Relaxed structures from a DFT study of the etch step *TiI + *I → TiI2(g) (the Ti is an adatom, and takes I from the terrace) on Ti(0001) with 3.4 I per nm² on its terrace

They can include metastable forms and reference structures, such as a clean host or a free molecule. Learned potentials proposed many of the starting structures, and made any amorphous part.

A slab (I5Ti65, net moment 10.5 μB), relaxed in r2SCAN+rVV10 with the first 32 atoms held:
70
Lattice="11.7103 0 0 -5.8552 10.1414 0 0 0 22.5" pbc="T T F"
Ti 0 1.69 6
Ti 2.928 1.69 6
Ti 5.855 1.69 6
Ti 8.783 1.69 6
Ti -1.464 4.226 6
Ti 1.464 4.226 6
Ti 4.391 4.226 6
Ti 7.319 4.226 6
Ti -2.928 6.761 6
Ti 0 6.761 6
Ti 2.928 6.761 6
Ti 5.855 6.761 6
Ti -4.391 9.296 6
Ti -1.464 9.296 6
Ti 1.464 9.296 6
Ti 4.391 9.296 6
Ti 1.464 0.845 8.313
Ti 4.391 0.845 8.313
Ti 7.319 0.845 8.313
Ti 10.246 0.845 8.313
Ti 0 3.381 8.313
Ti 2.928 3.381 8.313
Ti 5.855 3.381 8.313
Ti 8.783 3.381 8.313
Ti -1.464 5.916 8.313
Ti 1.464 5.916 8.313
Ti 4.391 5.916 8.313
Ti 7.319 5.916 8.313
Ti -2.928 8.451 8.313
Ti 0 8.451 8.313
Ti 2.928 8.451 8.313
Ti 5.855 8.451 8.313
Ti 2.943 1.591 10.581
Ti 1.341 4.283 10.595
Ti -1.489 4.171 10.732
Ti 4.52 4.312 10.667
Ti 1.408 9.289 10.747
Ti 4.409 9.353 10.657
Ti 0.063 1.695 10.774
Ti 5.776 1.72 10.785
Ti 8.807 1.676 10.783
Ti 7.344 4.13 10.758
Ti 2.954 6.66 10.815
Ti -2.964 6.774 10.768
Ti 0.063 6.81 10.785
Ti 5.775 6.782 10.81
Ti -4.336 9.294 10.802
Ti -1.439 9.228 10.885
Ti 2.93 3.389 12.526
Ti 3.008 8.521 12.847
Ti 7.306 0.852 12.941
Ti 7.273 5.818 12.917
Ti -1.43 5.881 12.853
Ti 5.78 8.541 12.899
Ti 4.255 0.915 13.022
Ti 10.314 0.859 12.978
Ti 1.563 0.956 12.982
Ti 0.1 3.415 12.993
Ti 8.825 3.403 13.008
Ti 1.5 5.727 13.002
Ti 5.744 3.407 13.051
Ti -2.927 8.386 13.15
Ti 0.061 8.412 13.146
Ti 4.318 5.825 13.187
Ti 2.639 3.197 14.799
I 2.106 7.351 15.232
I 6.829 7.353 15.242
I 7.344 2.526 15.288
I 0.133 1.766 15.401
I -1.407 9.47 15.391

A slab (I5Ti65, net moment 10.4 μB), relaxed in r2SCAN+rVV10 with the first 32 atoms held:
70
Lattice="11.7103 0 0 -5.8552 10.1414 0 0 0 22.5" pbc="T T F"
Ti 0 1.69 6
Ti 2.928 1.69 6
Ti 5.855 1.69 6
Ti 8.783 1.69 6
Ti -1.464 4.226 6
Ti 1.464 4.226 6
Ti 4.391 4.226 6
Ti 7.319 4.226 6
Ti -2.928 6.761 6
Ti 0 6.761 6
Ti 2.928 6.761 6
Ti 5.855 6.761 6
Ti -4.391 9.296 6
Ti -1.464 9.296 6
Ti 1.464 9.296 6
Ti 4.391 9.296 6
Ti 1.464 0.845 8.313
Ti 4.391 0.845 8.313
Ti 7.319 0.845 8.313
Ti 10.246 0.845 8.313
Ti 0 3.381 8.313
Ti 2.928 3.381 8.313
Ti 5.855 3.381 8.313
Ti 8.783 3.381 8.313
Ti -1.464 5.916 8.313
Ti 1.464 5.916 8.313
Ti 4.391 5.916 8.313
Ti 7.319 5.916 8.313
Ti -2.928 8.451 8.313
Ti 0 8.451 8.313
Ti 2.928 8.451 8.313
Ti 5.855 8.451 8.313
Ti 2.888 6.619 10.605
Ti 4.521 9.347 10.613
Ti 8.739 1.607 10.737
Ti 2.965 1.71 10.674
Ti 4.426 4.26 10.734
Ti -2.932 6.73 10.71
Ti 1.358 9.371 10.652
Ti -0.04 1.739 10.799
Ti 5.892 1.745 10.807
Ti -1.436 4.175 10.753
Ti 1.377 4.207 10.838
Ti 7.289 4.277 10.786
Ti 0.04 6.818 10.826
Ti 5.785 6.85 10.825
Ti -4.367 9.241 10.806
Ti -1.472 9.263 10.808
Ti 2.944 8.435 12.53
Ti 4.349 0.846 12.949
Ti 1.543 0.905 12.875
Ti 8.76 3.348 12.906
Ti 2.965 3.391 12.883
Ti -1.518 5.86 12.917
Ti 10.119 0.762 12.957
Ti 5.794 3.426 13.013
Ti 1.565 6.001 13.038
Ti 4.293 6.008 13.002
Ti 7.279 6.026 13
Ti -2.891 8.339 13.001
Ti 7.324 0.742 13.068
Ti 0.133 8.483 13.102
Ti 5.752 8.567 13.127
Ti -0.038 3.319 13.156
Ti 3.176 8.286 14.823
I 0.039 0.781 15.258
I 7.331 2.591 15.287
I -0.029 5.243 15.299
I -1.507 9.341 15.323
I 5.676 6.762 15.436

A slab (I5Ti65, net moment 10.1 μB), relaxed in r2SCAN+rVV10 with the first 32 atoms held:
70
Lattice="11.7103 0 0 -5.8552 10.1414 0 0 0 22.5" pbc="T T F"
Ti 0 1.69 6
Ti 2.928 1.69 6
Ti 5.855 1.69 6
Ti 8.783 1.69 6
Ti -1.464 4.226 6
Ti 1.464 4.226 6
Ti 4.391 4.226 6
Ti 7.319 4.226 6
Ti -2.928 6.761 6
Ti 0 6.761 6
Ti 2.928 6.761 6
Ti 5.855 6.761 6
Ti -4.391 9.296 6
Ti -1.464 9.296 6
Ti 1.464 9.296 6
Ti 4.391 9.296 6
Ti 1.464 0.845 8.313
Ti 4.391 0.845 8.313
Ti 7.319 0.845 8.313
Ti 10.246 0.845 8.313
Ti 0 3.381 8.313
Ti 2.928 3.381 8.313
Ti 5.855 3.381 8.313
Ti 8.783 3.381 8.313
Ti -1.464 5.916 8.313
Ti 1.464 5.916 8.313
Ti 4.391 5.916 8.313
Ti 7.319 5.916 8.313
Ti -2.928 8.451 8.313
Ti 0 8.451 8.313
Ti 2.928 8.451 8.313
Ti 5.855 8.451 8.313
Ti 2.915 6.605 10.594
Ti 4.501 9.368 10.612
Ti -1.445 4.233 10.677
Ti 1.377 4.281 10.719
Ti -1.466 9.188 10.732
Ti 1.324 9.363 10.652
Ti 8.829 1.601 10.79
Ti 2.906 1.677 10.785
Ti 5.92 1.744 10.799
Ti 4.471 4.215 10.792
Ti 7.246 4.215 10.793
Ti -2.977 6.74 10.786
Ti 0.074 6.823 10.787
Ti 5.792 6.832 10.771
Ti -4.373 9.331 10.798
Ti 0.023 1.719 10.866
Ti 2.943 8.445 12.516
Ti 4.445 0.738 12.864
Ti 8.831 3.44 12.861
Ti 2.828 3.504 12.867
Ti -1.427 5.888 12.919
Ti 7.403 0.747 13.043
Ti -0.024 3.439 13.024
Ti 7.226 5.914 12.982
Ti 1.551 6.026 12.987
Ti 4.298 6.01 12.971
Ti -2.937 8.484 12.987
Ti 5.787 8.492 13.018
Ti 10.252 0.69 13.078
Ti 1.502 0.861 13.142
Ti 0.122 8.487 13.085
Ti 5.793 3.345 13.173
Ti 3.221 8.263 14.806
I 3.774 2.215 15.171
I 7.637 2.564 15.269
I -1.505 7.521 15.277
I -0.129 1.75 15.377
I 5.7 6.8 15.403

A slab (I5Ti65, net moment 10.4 μB), relaxed in r2SCAN+rVV10 with the first 32 atoms held:
70
Lattice="11.7103 0 0 -5.8552 10.1414 0 0 0 22.5" pbc="T T F"
Ti 0 1.69 6
Ti 2.928 1.69 6
Ti 5.855 1.69 6
Ti 8.783 1.69 6
Ti -1.464 4.226 6
Ti 1.464 4.226 6
Ti 4.391 4.226 6
Ti 7.319 4.226 6
Ti -2.928 6.761 6
Ti 0 6.761 6
Ti 2.928 6.761 6
Ti 5.855 6.761 6
Ti -4.391 9.296 6
Ti -1.464 9.296 6
Ti 1.464 9.296 6
Ti 4.391 9.296 6
Ti 1.464 0.845 8.313
Ti 4.391 0.845 8.313
Ti 7.319 0.845 8.313
Ti 10.246 0.845 8.313
Ti 0 3.381 8.313
Ti 2.928 3.381 8.313
Ti 5.855 3.381 8.313
Ti 8.783 3.381 8.313
Ti -1.464 5.916 8.313
Ti 1.464 5.916 8.313
Ti 4.391 5.916 8.313
Ti 7.319 5.916 8.313
Ti -2.928 8.451 8.313
Ti 0 8.451 8.313
Ti 2.928 8.451 8.313
Ti 5.855 8.451 8.313
Ti 2.89 6.621 10.604
Ti 4.523 9.346 10.616
Ti 8.744 1.606 10.74
Ti 2.957 1.707 10.678
Ti -1.439 4.179 10.749
Ti 4.429 4.252 10.735
Ti -2.933 6.728 10.708
Ti 1.36 9.368 10.652
Ti -0.037 1.741 10.8
Ti 5.892 1.744 10.808
Ti 1.382 4.214 10.833
Ti 7.287 4.272 10.789
Ti 0.041 6.817 10.826
Ti 5.788 6.849 10.821
Ti -4.367 9.245 10.809
Ti -1.469 9.259 10.807
Ti 2.947 8.432 12.533
Ti 4.346 0.845 12.945
Ti 1.535 0.903 12.887
Ti 8.766 3.348 12.907
Ti 2.962 3.388 12.883
Ti -1.517 5.866 12.914
Ti 10.129 0.757 12.962
Ti 5.797 3.417 13.021
Ti 1.57 6.004 13.036
Ti 4.293 6.006 12.993
Ti 7.283 6.024 12.997
Ti -2.885 8.334 13
Ti 7.329 0.74 13.065
Ti -0.037 3.333 13.14
Ti 0.134 8.484 13.103
Ti 5.756 8.551 13.134
Ti 3.199 8.285 14.825
I 0.031 0.679 15.274
I 7.343 2.581 15.288
I -0.028 5.24 15.296
I -1.51 9.343 15.323
I 5.681 6.716 15.43

A slab (I3Ti64, net moment 4.4 μB), relaxed in r2SCAN+rVV10 with the first 32 atoms held:
67
Lattice="11.7103 0 0 -5.8552 10.1414 0 0 0 22.5" pbc="T T F"
Ti 0 1.69 6
Ti 2.928 1.69 6
Ti 5.855 1.69 6
Ti 8.783 1.69 6
Ti -1.464 4.226 6
Ti 1.464 4.226 6
Ti 4.391 4.226 6
Ti 7.319 4.226 6
Ti -2.928 6.761 6
Ti 0 6.761 6
Ti 2.928 6.761 6
Ti 5.855 6.761 6
Ti -4.391 9.296 6
Ti -1.464 9.296 6
Ti 1.464 9.296 6
Ti 4.391 9.296 6
Ti 1.464 0.845 8.313
Ti 4.391 0.845 8.313
Ti 7.319 0.845 8.313
Ti 10.246 0.845 8.313
Ti 0 3.381 8.313
Ti 2.928 3.381 8.313
Ti 5.855 3.381 8.313
Ti 8.783 3.381 8.313
Ti -1.464 5.916 8.313
Ti 1.464 5.916 8.313
Ti 4.391 5.916 8.313
Ti 7.319 5.916 8.313
Ti -2.928 8.451 8.313
Ti 0 8.451 8.313
Ti 2.928 8.451 8.313
Ti 5.855 8.451 8.313
Ti 4.435 4.242 10.692
Ti 1.466 4.283 10.687
Ti 0.014 6.745 10.744
Ti 5.88 6.714 10.726
Ti -2.938 6.83 10.729
Ti 4.362 9.238 10.686
Ti 1.491 9.278 10.72
Ti 0.05 1.68 10.783
Ti 2.888 1.657 10.81
Ti 5.788 1.675 10.779
Ti 8.773 1.719 10.796
Ti -1.521 4.195 10.789
Ti 7.402 4.179 10.816
Ti 2.94 6.746 10.774
Ti -1.454 9.309 10.81
Ti -4.407 9.358 10.828
Ti 2.946 3.447 12.836
Ti 10.268 0.712 12.887
Ti 7.284 0.781 12.937
Ti 5.823 3.434 12.943
Ti 0.096 3.462 12.903
Ti -1.49 5.936 12.897
Ti 4.407 5.914 12.944
Ti 7.358 5.913 12.92
Ti 0.026 8.445 12.922
Ti 2.915 8.444 12.949
Ti 5.814 8.402 12.881
Ti 1.463 5.938 12.964
Ti -2.953 8.431 13.027
Ti 4.362 0.886 13.069
Ti 1.414 0.9 13.181
Ti 8.855 3.322 13.188
I -0.639 2.07 15.221
I 7.003 2.388 15.282
I -2.844 10.043 15.383

A slab (I3Ti64, net moment 3.6 μB), relaxed in r2SCAN+rVV10 with the first 32 atoms held:
67
Lattice="11.7103 0 0 -5.8552 10.1414 0 0 0 22.5" pbc="T T F"
Ti 0 1.69 6
Ti 2.928 1.69 6
Ti 5.855 1.69 6
Ti 8.783 1.69 6
Ti -1.464 4.226 6
Ti 1.464 4.226 6
Ti 4.391 4.226 6
Ti 7.319 4.226 6
Ti -2.928 6.761 6
Ti 0 6.761 6
Ti 2.928 6.761 6
Ti 5.855 6.761 6
Ti -4.391 9.296 6
Ti -1.464 9.296 6
Ti 1.464 9.296 6
Ti 4.391 9.296 6
Ti 1.464 0.845 8.313
Ti 4.391 0.845 8.313
Ti 7.319 0.845 8.313
Ti 10.246 0.845 8.313
Ti 0 3.381 8.313
Ti 2.928 3.381 8.313
Ti 5.855 3.381 8.313
Ti 8.783 3.381 8.313
Ti -1.464 5.916 8.313
Ti 1.464 5.916 8.313
Ti 4.391 5.916 8.313
Ti 7.319 5.916 8.313
Ti -2.928 8.451 8.313
Ti 0 8.451 8.313
Ti 2.928 8.451 8.313
Ti 5.855 8.451 8.313
Ti -1.463 4.227 10.706
Ti 2.931 6.764 10.738
Ti 5.854 6.764 10.74
Ti 4.393 9.295 10.739
Ti 0.002 1.679 10.782
Ti 2.896 1.712 10.764
Ti 5.888 1.711 10.762
Ti 8.783 1.68 10.783
Ti 1.477 4.234 10.783
Ti 4.393 4.198 10.752
Ti 7.309 4.232 10.783
Ti -2.936 6.77 10.783
Ti 0.011 6.77 10.783
Ti -4.365 9.312 10.752
Ti -1.462 9.261 10.764
Ti 1.439 9.313 10.751
Ti 4.393 0.849 12.868
Ti 10.249 0.813 12.945
Ti 1.497 5.937 12.946
Ti 4.392 5.912 12.922
Ti 7.291 5.936 12.945
Ti 2.925 8.456 12.921
Ti 5.862 8.457 12.925
Ti 1.466 0.804 13.019
Ti 7.319 0.806 13.016
Ti -0.045 3.41 12.963
Ti 2.968 3.403 13.02
Ti 5.818 3.402 13.02
Ti 8.832 3.41 12.967
Ti -1.462 5.864 12.965
Ti -2.963 8.475 13.019
Ti 0.038 8.477 13.019
I 1.421 2.563 15.285
I 7.367 2.566 15.285
I -1.462 7.557 15.285

A slab (I3Ti64, net moment 3.9 μB), relaxed in r2SCAN+rVV10 with the first 32 atoms held:
67
Lattice="11.7103 0 0 -5.8552 10.1414 0 0 0 22.5" pbc="T T F"
Ti 0 1.69 6
Ti 2.928 1.69 6
Ti 5.855 1.69 6
Ti 8.783 1.69 6
Ti -1.464 4.226 6
Ti 1.464 4.226 6
Ti 4.391 4.226 6
Ti 7.319 4.226 6
Ti -2.928 6.761 6
Ti 0 6.761 6
Ti 2.928 6.761 6
Ti 5.855 6.761 6
Ti -4.391 9.296 6
Ti -1.464 9.296 6
Ti 1.464 9.296 6
Ti 4.391 9.296 6
Ti 1.464 0.845 8.313
Ti 4.391 0.845 8.313
Ti 7.319 0.845 8.313
Ti 10.246 0.845 8.313
Ti 0 3.381 8.313
Ti 2.928 3.381 8.313
Ti 5.855 3.381 8.313
Ti 8.783 3.381 8.313
Ti -1.464 5.916 8.313
Ti 1.464 5.916 8.313
Ti 4.391 5.916 8.313
Ti 7.319 5.916 8.313
Ti -2.928 8.451 8.313
Ti 0 8.451 8.313
Ti 2.928 8.451 8.313
Ti 5.855 8.451 8.313
Ti 0.026 1.699 10.718
Ti 1.445 4.233 10.74
Ti 4.405 4.252 10.711
Ti -0.004 6.74 10.741
Ti -2.907 6.779 10.718
Ti 1.494 9.293 10.712
Ti 2.942 1.668 10.782
Ti 5.815 1.668 10.794
Ti 8.767 1.712 10.773
Ti -1.504 4.203 10.771
Ti 7.33 4.2 10.773
Ti 2.914 6.753 10.804
Ti 5.84 6.774 10.776
Ti -4.42 9.28 10.799
Ti -1.476 9.318 10.782
Ti 4.395 9.276 10.775
Ti 10.274 0.862 12.891
Ti -0.009 3.38 12.934
Ti 2.934 3.408 12.891
Ti -1.469 5.908 12.935
Ti 7.347 5.93 12.891
Ti 0.027 8.442 12.892
Ti 7.317 0.784 12.963
Ti 1.421 0.881 12.984
Ti 5.802 3.41 12.964
Ti 1.424 5.893 12.962
Ti 4.396 5.865 13
Ti -2.919 8.395 12.985
Ti 5.854 8.449 13.049
Ti 2.887 8.481 13.001
Ti 4.384 0.84 13.07
Ti 8.798 3.388 13.058
I 7.2 2.466 15.277
I 4.331 7.57 15.311
I -3.046 10.073 15.304

A slab (I5Ti65, net moment 10.3 μB), relaxed in r2SCAN+rVV10 with the first 32 atoms held:
70
Lattice="11.7103 0 0 -5.8552 10.1414 0 0 0 22.5" pbc="T T F"
Ti 0 1.69 6
Ti 2.928 1.69 6
Ti 5.855 1.69 6
Ti 8.783 1.69 6
Ti -1.464 4.226 6
Ti 1.464 4.226 6
Ti 4.391 4.226 6
Ti 7.319 4.226 6
Ti -2.928 6.761 6
Ti 0 6.761 6
Ti 2.928 6.761 6
Ti 5.855 6.761 6
Ti -4.391 9.296 6
Ti -1.464 9.296 6
Ti 1.464 9.296 6
Ti 4.391 9.296 6
Ti 1.464 0.845 8.313
Ti 4.391 0.845 8.313
Ti 7.319 0.845 8.313
Ti 10.246 0.845 8.313
Ti 0 3.381 8.313
Ti 2.928 3.381 8.313
Ti 5.855 3.381 8.313
Ti 8.783 3.381 8.313
Ti -1.464 5.916 8.313
Ti 1.464 5.916 8.313
Ti 4.391 5.916 8.313
Ti 7.319 5.916 8.313
Ti -2.928 8.451 8.313
Ti 0 8.451 8.313
Ti 2.928 8.451 8.313
Ti 5.855 8.451 8.313
Ti 4.377 4.157 10.589
Ti 2.793 6.816 10.571
Ti 5.943 6.809 10.615
Ti 0.024 1.684 10.735
Ti -0.037 6.699 10.705
Ti 1.496 9.29 10.68
Ti 2.954 1.709 10.834
Ti 5.851 1.676 10.806
Ti 8.789 1.714 10.799
Ti -1.512 4.184 10.833
Ti 1.479 4.246 10.79
Ti 7.299 4.243 10.826
Ti -2.911 6.772 10.795
Ti 4.376 9.23 10.807
Ti -4.427 9.299 10.818
Ti -1.491 9.355 10.826
Ti 4.352 5.967 12.522
Ti 0.048 8.399 12.839
Ti 7.332 0.704 12.912
Ti 10.301 0.826 12.978
Ti 1.451 0.885 12.978
Ti 0.035 3.356 12.995
Ti 2.987 3.524 13.007
Ti 5.695 3.499 12.967
Ti -1.408 5.923 12.968
Ti 1.565 5.979 12.994
Ti 7.193 5.97 13.008
Ti 2.935 8.322 13.007
Ti -2.925 8.419 13.035
Ti 5.806 8.333 13.05
Ti 4.461 0.905 13.151
Ti 8.712 3.331 13.152
Ti 4.033 6.112 14.779
I 6.537 2.036 15.235
I -2.884 5.341 15.294
I -3.034 10.101 15.338
I 1.692 4.435 15.449
I 4.322 8.987 15.463

A slab (I5Ti65, net moment 11 μB), relaxed in r2SCAN+rVV10 with the first 32 atoms held:
70
Lattice="11.7103 0 0 -5.8552 10.1414 0 0 0 22.5" pbc="T T F"
Ti 0 1.69 6
Ti 2.928 1.69 6
Ti 5.855 1.69 6
Ti 8.783 1.69 6
Ti -1.464 4.226 6
Ti 1.464 4.226 6
Ti 4.391 4.226 6
Ti 7.319 4.226 6
Ti -2.928 6.761 6
Ti 0 6.761 6
Ti 2.928 6.761 6
Ti 5.855 6.761 6
Ti -4.391 9.296 6
Ti -1.464 9.296 6
Ti 1.464 9.296 6
Ti 4.391 9.296 6
Ti 1.464 0.845 8.313
Ti 4.391 0.845 8.313
Ti 7.319 0.845 8.313
Ti 10.246 0.845 8.313
Ti 0 3.381 8.313
Ti 2.928 3.381 8.313
Ti 5.855 3.381 8.313
Ti 8.783 3.381 8.313
Ti -1.464 5.916 8.313
Ti 1.464 5.916 8.313
Ti 4.391 5.916 8.313
Ti 7.319 5.916 8.313
Ti -2.928 8.451 8.313
Ti 0 8.451 8.313
Ti 2.928 8.451 8.313
Ti 5.855 8.451 8.313
Ti 1.464 4.098 10.627
Ti -0.107 6.843 10.595
Ti 3.035 6.843 10.595
Ti 5.907 1.67 10.744
Ti 8.73 1.67 10.744
Ti -1.364 4.22 10.684
Ti 4.292 4.22 10.684
Ti -1.415 9.271 10.75
Ti -4.391 9.382 10.708
Ti -0.017 1.695 10.809
Ti 2.944 1.695 10.809
Ti 7.319 4.305 10.839
Ti 4.342 9.272 10.75
Ti -2.991 6.713 10.872
Ti 5.919 6.714 10.872
Ti 1.464 9.212 10.903
Ti 1.464 5.934 12.491
Ti 4.423 0.816 12.887
Ti 10.215 0.817 12.887
Ti 5.721 3.402 12.879
Ti 8.917 3.403 12.879
Ti -1.349 5.811 12.938
Ti 4.276 5.811 12.938
Ti -2.998 8.53 12.918
Ti 5.926 8.531 12.918
Ti 0.022 3.467 13.033
Ti 2.906 3.466 13.033
Ti 7.32 0.797 13.11
Ti 1.464 0.871 13.053
Ti -0.021 8.289 13.11
Ti 2.949 8.289 13.11
Ti 7.319 5.912 13.341
Ti 1.465 5.905 14.768
I 7.319 3.159 15.197
I -2.29 7.114 15.262
I 5.217 7.114 15.261
I 1.464 2.803 15.443
I 1.464 8.906 15.52

A slab (I5Ti65, net moment 10.9 μB), relaxed in r2SCAN+rVV10 with the first 32 atoms held:
70
Lattice="11.7103 0 0 -5.8552 10.1414 0 0 0 22.5" pbc="T T F"
Ti 0 1.69 6
Ti 2.928 1.69 6
Ti 5.855 1.69 6
Ti 8.783 1.69 6
Ti -1.464 4.226 6
Ti 1.464 4.226 6
Ti 4.391 4.226 6
Ti 7.319 4.226 6
Ti -2.928 6.761 6
Ti 0 6.761 6
Ti 2.928 6.761 6
Ti 5.855 6.761 6
Ti -4.391 9.296 6
Ti -1.464 9.296 6
Ti 1.464 9.296 6
Ti 4.391 9.296 6
Ti 1.464 0.845 8.313
Ti 4.391 0.845 8.313
Ti 7.319 0.845 8.313
Ti 10.246 0.845 8.313
Ti 0 3.381 8.313
Ti 2.928 3.381 8.313
Ti 5.855 3.381 8.313
Ti 8.783 3.381 8.313
Ti -1.464 5.916 8.313
Ti 1.464 5.916 8.313
Ti 4.391 5.916 8.313
Ti 7.319 5.916 8.313
Ti -2.928 8.451 8.313
Ti 0 8.451 8.313
Ti 2.928 8.451 8.313
Ti 5.855 8.451 8.313
Ti 5.845 1.557 10.573
Ti 4.27 4.281 10.572
Ti 0.033 1.654 10.684
Ti 1.502 4.186 10.69
Ti 7.438 4.296 10.665
Ti -4.404 9.342 10.683
Ti -1.478 9.347 10.689
Ti 2.978 1.717 10.81
Ti 8.743 1.788 10.792
Ti -0.066 6.723 10.807
Ti 5.918 6.678 10.791
Ti 2.945 6.848 10.837
Ti 1.549 9.269 10.835
Ti 4.321 9.256 10.815
Ti -1.477 4.225 10.852
Ti -2.937 6.746 10.855
Ti 5.85 3.376 12.489
Ti 0.068 3.336 12.839
Ti -2.929 8.533 12.837
Ti 10.318 0.898 12.896
Ti 7.205 0.958 12.94
Ti 1.478 5.813 12.906
Ti 4.434 5.758 12.941
Ti -0.078 8.516 12.907
Ti 5.938 8.486 12.895
Ti 1.5 0.865 12.99
Ti 4.499 0.927 13.008
Ti 3.053 3.43 13.008
Ti 8.693 3.354 13.158
Ti -1.462 5.916 13.182
Ti 7.244 5.859 13.165
Ti 2.939 8.459 13.309
Ti 5.674 3.276 14.769
I 0.723 7.178 15.25
I 8.793 0.71 15.257
I 5.016 7.258 15.255
I 3.134 1.809 15.414
I 8.665 5.002 15.523
